Calculated properties

transition-state theory on rev-vdW-DF2//r2SCAN+rVV10 (no better than guessing on published processes) run on bare W(110) vs. amorphous Si3N4 (4.3 nm⁻² NH2, 4.3 nm⁻² NH), initial uptake of dichlorobis(cyclopentadienyl)hafnium after the inhibitor (dimethylamino)trimethylsilane (100 Pa; a layer with a one-molecule gap in each cell wherever it stays), precursor at 10 Pa (remark: this method missed its lab check on sticking probabilities; first steps on ideal surfaces, not a film's selectivity; one patch of a glass that a learned potential made; the limits are for a further step that takes 1 s or no time; the reference surface relaxed to a lower form; the slab has a lower form; this approach missed its lab check on selectivity; uptake on W(110) may be too high) finished: lower bound on log10(r_uptake on W(110) / r_uptake on Si3N4) at 250 °C = 6.3, lower bound on log10(r_uptake on W(110) / r_uptake on Si3N4) at 350 °C = 3.2, upper bound for the uptake rate on W(110) relative to that on Si3N4, as log10, at 250 °C = 7.3, upper bound for the uptake rate on W(110) relative to that on Si3N4, as log10, at 350 °C = 7.0